First-principles data

compound & space group & case & method & result \\
\hline
Sb₂RuFeO₆ & C2/m, monoclinic & at 5 GPa & GGA-PBE & atomic volume 12 Å^3/atom \\
BaPb3 & R-3m & - & optB88-vdW & density of states within about 0.4 eV of the Fermi energy 0.523 states/eV per atom \\
TaMoC₂ & P4/mmm, tetragonal & +2% uniaxial strain along [110], other dimensions held & GGA-PBE & density of states within about 0.2 eV of the Fermi energy 0.483 states/eV per atom; strain energy 8.609 meV per atom; uniaxial stress (+ tensile, − compressive) 12.40 GPa \\
Zn₂BTaAs₄ & I-4, tetragonal & - & GGA-PBEsol & ρ_calc 6.357 g/cm3; ⟨dNN⟩ 2.229 angstrom; lattice constant a 5.423 angstrom; cell parameter along the c axis 11.05 angstrom; mean Ta-site bond distance (CN = 4) 2.467 angstrom \\
Pb₂InAsO₆ & P4/mmm, tetragonal & - & MACE-MPA-0 (machine-learned potential) & enthalpy of formation -1.3 eV atom⁻¹ \\
AlB₅P₆ & Amm2, orthorhombic & - & PBE+D3 & density of states within about 0.4 eV of the Fermi energy 0.045 states/eV per atom \\
MgCdZn₂O₄ & P3m1, trigonal & +2% uniaxial strain along [11-20] & GGA-PBE & atomic volume 14 Å^3/atom \\
CdZn7Te8 & R3m & -1% biaxial strain in the (0001) plane & GGA-PBE & hole effective mass (harmonic mean over directions) 0.294 m_0; strain energy 1.761 meV per atom; half-trace of the in-plane stress tensor (compression negative) -0.894 GPa \\